{"compound": "low-density a-InGaZnO4 (ρ = 5.24 g/cm³)", "system": "O atom (bonded to 2 Ga and 1 Zn; 3.89 Å from the defect) at interstitial H (charge -1; as a hydroxyl; nearest metals Zn at 2.3 Å, Zn at 2.6 Å, In at 2.9 Å, In at 3.0 Å and In at 3.3 Å)", "method": "r2SCAN", "remark": "such values missed their lab check; a learned potential made the glass; metals trap two of the electrons, and in HSE06 such forms are almost never as stable as charge +1", "quadrupole coupling C_Q of ¹⁷O [MHz]": 4.36, "field-gradient asymmetry η": 0.45}